DFT results

Crystal  Symmetry  Functional  Largest principal value of the lattice thermal conductivity tensor at 300 K (HSE06, phonon BTE) [W/mK]
monoclinic MoCaN3  C2/m, monoclinic  HSE06  9.60